{"compound": "free-standing β-Ga2O3 (001) slab (C2/m phase) with 6 cation layers", "system": "Miller indices referred to a 12.2 × 3.0 × 5.8 Å cell, 2×1 surface cell, 4 H2O adsorbed per 37 Å² cell on each surface", "method": "r2SCAN+rVV10", "remark": "this method missed its lab check", "surface energy γ (mean of both faces, relative to the crystal and free H2O at 0 K) [J/m^2]": -0.8, "integral adsorption energy per H2O, starting from the uncovered film (negative for exothermic uptake) [eV]": -1.574}
{"compound": "β-Si3N4(0001) with 6.0 NH2 and 6.0 NH per nm²", "system": "etch step (*N)2(*NH)SiCl + HF(g) → (*N)2(*NH)SiF + HCl(g) (HF replacing Cl), 1.50 nm² cell", "method": "HSE06-D3(BJ)//r2SCAN+rVV10 with a CCSD(T) cluster correction", "remark": "r2SCAN+rVV10 missed its lab check on barriers", "barrier height ΔE‡ above the adsorbed pre-reaction complex [eV]": 1.74, "transition-state energy relative to the separated reactants [eV]": 1.32, "backward activation energy Ea,b (adsorbed products as reference) [eV]": 2.21}
{"compound": "Au", "space_group": "Fm-3m, No. 225", "system": "free-standing [100] nanowire (d = 1.07 nm), 21 atoms per unit cell", "method": "r2SCAN meta-GGA", "N(EF) [states/(eV atom)]": 0.376}
{"compound": "amorphous In-Ga-Zn oxide (In:Ga:Zn = 2:1:1)", "system": "O atom (neighbours Zn at 1.92 Å (which has 4 O), In at 2.06 Å (6 O), In at 2.13 Å (6 O), In at 2.23 Å (5 O); 3.37 Å from the defect) at an O vacancy holding one H (charge -1; as H on metal; the missing O was bonded to 1 In and 2 Ga; nearest metals Ga at 1.9 Å, In at 2.0 Å, Ga at 2.7 Å, Zn at 3.1 Å and Zn at 3.3 Å)", "method": "r2SCAN ΔSCF", "remark": "not checked against measurements; a learned potential made the glass; it may ionize in a larger cell; metals trap two of the electrons, and in HSE06 such forms are almost never as stable as charge +1; without the cell's charged background, about 0.2 eV higher per unit of positive charge", "O 1s core-level shift (CLS) from the mean O binding energy in the pristine film [eV]": 0.10}
{"compound": "reaction NiCl* → Ni* + Cl* on Al/Ni-terminated NiAl(110) precovered with 6.4 CH per nm²", "system": "A = 0.94 nm²", "method": "RPBE//rev-vdW-DF2", "remark": "the layer rearranges into a lower form than its reference; the surface itself rearranges; the layer has a lower arrangement that the search missed; counts from the reactant's rearranged layer", "activation energy of the reverse reaction from the separately adsorbed products [eV]": 0.63}
{"compound": "the reaction cyclo[CH(SiCl2)CHCHCHCH]* → cyclo[CH(SiCl)CHCHCHCH]* + Cl* on Si-terminated hexagonal MoSi2(10-11)", "method": "rev-vdW-DF2", "remark": "not checked against measurements", "reaction energy E_rxn, non-interacting separate adsorbates [eV]": -0.37}
{"compound": "TiAl3 intermetallic", "space_group": "I4/mmm, No. 139", "system": "Ru solute, chemical potentials bounded by the elemental phases or spontaneous vacancy formation, competing compounds not considered", "method": "RPBE on r2SCAN geometries", "remark": "the same calculation in r2SCAN missed its lab check; this route is in doubt", "equilibrium Ea for Al-vacancy-assisted diffusion from the ground-state site, Ti-rich [eV]": 2.50, "equilibrium Ea for Al-vacancy-assisted diffusion from the ground-state site, Al-rich [eV]": 4.81}
{"compound": "[Hg(NH3)6]²⁺ in aqueous solution", "system": "singlet with an octahedral ligand arrangement", "method": "ωB97M-V/SMD//B3LYP-D4 with 12 explicit outer waters", "total IAO charge on the outer water molecules [e]": 0.16}
{"compound": "substitutional Al on the Hf site with a paired O vacancy at the 180° domain boundary on the (100) plane in polar Pca2₁ HfO2", "system": "with the tetragonal pattern reversed and the polar layers in register, charge +1, defect at (0, 0, 0) and (0.25, -0.25, 0.25) of the non-polar parent's cell, 3-fold O site, one defect per 51 Å² of wall", "method": "LDA on r2SCAN+rVV10 geometries", "remark": "not checked against measurements; the defect changes its form as the wall passes; uncorrected for its images' field, which can attract the wall", "absolute value of the defect energy difference between the two domains [eV]": 0.022}
{"compound": "non-crystalline InGaZnO4 bearing 6.9 surface OH groups per nm²", "system": "reaction O-InMe(dmp)* + H2O → O-In(OH)(dmp)* + CH4 (co-reactant's ligand exchange; following O-H* + InMe2(dmp) → O-InMe(dmp)* + CH4; the grafted In is bonded to two O of the surface; dmp = 3-dimethylaminopropyl), simulation cell of area 1.16 nm²", "method": "r2SCAN+rVV10", "remark": "one patch of a glass that a learned potential made", "zero-point vibrational energy (ZPVE) correction to the barrier from the adsorbed state [eV]": -0.18, "change in zero-point energy from the separated reactants to the transition state [eV]": -0.05, "ΔZPE of adsorption prior to reaction [eV]": 0.13, "ΔE_ZPE of reaction, separated products minus separated reactants [eV]": 0.04}
{"compound": "surface decomposition of SiClI* to SiCl* + I* on the Si termination of NbSi2(10-12)", "method": "harmonic transition-state theory on rev-vdW-DF2", "remark": "this method missed its lab check on barriers; the saddle has no imaginary mode on a rigid slab; the surface itself rearranges", "log10(k1/s⁻¹), forward step, T = 200 °C": 12.6, "log10(k1/s⁻¹), forward step, T = 300 °C": 12.5, "log10(k1/s⁻¹), forward step, T = 400 °C": 12.5, "log10 of the reverse reaction rate per site in s⁻¹ at unit coverages and 300 °C": 4.2}
{"compound": "SiCl3OC(CH3)(CHC(CH3)(O)) adsorbed on Si-terminated CoSi2(111)", "method": "rev-vdW-DF2", "remark": "a lower, chelated state may have been missed", "shortest interfacial O–Si bond, adsorbate O to surface Si [Å]": 1.74, "shortest interfacial C–Co bond, adsorbate C to surface Co [Å]": 2.25, "shortest interfacial C–Si bond, adsorbate C to surface Si [Å]": 1.98, "longest intra-adsorbate C-C bond length [Å]": 1.52, "longest intra-adsorbate C-O bond length [Å]": 1.43, "O–Si bond length in the adsorbate [Å]": 1.62}
{"compound": "N vacancy near the interface of Si3N4 on the polar faces of GaN", "system": "6.0 Å into GaN from interface 2, N-polarity (000-1) face of GaN touching Si3N4, 4 bonds to Ga", "method": "TASK", "remark": "one site in one model; one charge is only metastable; the same calculation in HSE06 missed its lab check", "(+3/+2) charge transition level above the VBM of GaN [eV]": -0.07, "(+3/+1) charge transition level above the VBM of GaN [eV]": -0.14, "(+2/+1) charge transition level above the VBM of GaN [eV]": -0.20}
{"compound": "one Cu atom on free-standing monolayer h-BN with a 21.8° tilt boundary of pentagons and heptagons, with N-N bonds", "system": "where it lands from above", "method": "r2SCAN+rVV10", "remark": "this method missed its lab check", "z (mid-plane of the sheet = 0) [Å]": 2.13}
{"compound": "gas-phase reaction InH2(SMe) → InH + MeSH", "method": "transition-state theory on ωB97M(2)//PBE0-D3(BJ)", "remark": "not checked against measurements", "log10 k∞ (s⁻¹) at 200 °C": -8.5, "log10 k∞ (s⁻¹) at 300 °C": -4.7, "log10 k∞ (s⁻¹) at 400 °C": -2.0}
{"compound": "2H-AlN", "system": "defect pair of a N self-interstitial and a N self-interstitial (N_i–N_i), ground-state structure at each charge state q", "method": "HSE06 hybrid DFT", "remark": "not checked against measurements", "transition level ε(+/0) measured from the VBM [eV]": 2.67, "pressure coefficient of the energy separation from the VBM up to the (+1/0) level [meV/GPa]": -3, "rate of change with pressure of EC − ET for the (+1/0) level [meV/GPa]": 46}